Compound, Space group, Case, Functional, Remark, Result
CdHg2S5SeZn3, "Cm, #8", -, PET-MAD-S 1.6 (machine-learned potential), -, volume 23.0 Å³/atom
MoAs2, Cmc21, -, PBEsol, -, formation energy -0.27 eV/atom
Be4CdTe5, I-4m2, -1.6% uniaxial strain along [001], HSE06, -, volume 24.5 Å³/atom
Pb5Se4Te, C2/m, -, GFN1-xTB (tight binding), without LO-TO splitting, highest zone-center phonon 179 cm-1
Sr2ZnTeO6, C2/m, -, r2SCAN+D4, doubtful, hole mass (harmonic mean over directions) 1.164 m_e
Sb2Te5, "Fdd2, #43", cell parameters taken from As2Te5, PBE0-1/3, -, calculated smallest direct gap 2.088 eV
ordered Cd0.2Hg0.8S, "Imm2, #44", -, PET-OMat-S (machine-learned potential), -, bulk modulus 49 GPa
BrCs2INa2O, "I4mm, #107", -, HSE06, -, volume 33.5 Å³/atom
Co2RuTa, "P4/mmm, #123", -, r2SCAN, -, density of states within about 0.4 eV of the Fermi level 0.918 states/eV per atom; highest zone-centre vibration of the computed cell 274.6 cm⁻¹; energy of mixing from TaCo3 and TaRu3 in the Pm-3m structure 11.27 meV/atom
ordered MgSe0.4Te0.6, "I-4m2, #119", -, r2SCAN+SOC, -, calculated smallest direct gap 2.593 eV
Au3Bi2CsKNa, "R3m, #160", -, r2SCAN+SOC, doubtful: the gap is so narrow that the bands may be inverted, hole mass (harmonic mean over directions) 0.085 m_e
BaCl3Cs, "P4/mbm, #127", -, r2SCAN, -, mean electronic relative permittivity 2.434; long-wavelength refractive index (mean over directions) 1.560; birefringence (extraordinary less ordinary index) 0.019
Al2GaGeLa2, "P-6m2, #187", ε_biax = +1% in the (0001) plane, PBEsol, -, lowest optical phonon at the zone centre (negative if imaginary) 50.89 cm⁻¹
GePd5, "C2/m, #12", -, r2SCAN, -, volume 14.9 Å³/atom
CsGaSe2, C2/c, -, PBEsol, -, elastic Debye temperature 127.5 K
Na3TeO3F3, R3, at 6 GPa, MACE-MPA-0+D3(BJ) (machine-learned potential), -, lowest optical phonon at the zone centre (negative if imaginary) 140.9 cm⁻¹
Fe3ScTa2, "P4/mmm, #123", -, r2SCAN, -, lattice constant a 3.056 Å; lattice constant c 9.354 Å; density 10.92 g/cm³; mean distance to the nearest neighbour 2.618 Å; mean distance from Ta to its 8 nearest neighbours 2.615 Å
Ba2FeH6, "Fm-3m, #225", -, revTPSS, doubtful, electron effective mass 2.08 m_e
BrLaO, "P4/nmm, #129", -, PBEsol, without LO-TO splitting, highest zone-center phonon 445 cm-1
As2YZr, "R-3m, #166", cell parameters taken from YZrP2, r2SCAN+SOC, -, density of states within about 0.2 eV of the Fermi level 0.379 states/eV per atom; mean Fermi velocity 6.425 10⁵ m/s
Ga3Mg3PdPt2, "P-62m, #189", -, r2SCAN+SOC, doubtful, density of states within about 0.2 eV of the Fermi level 0.287 states/eV per atom
HgO6Zn5, "C2/m, #12", -, r2SCAN, -, lowest optical phonon at the zone centre (negative if imaginary) 27.40 cm⁻¹
SrPbP, P4/nmm, -, r2SCAN, -, lattice constant a 4.437 Å; lattice constant c 9.193 Å; density 5.978 g/cm³; mean distance to the nearest neighbour 2.716 Å; shortest distance from Pb to its first shell of neighbours 2.549 Å; longest distance from Pb to its first shell of neighbours 2.549 Å
AgAuSn8, "C222, #21", -, vdW-DF-cx, -, density of states within about 0.2 eV of the Fermi level 0.464 states/eV per atom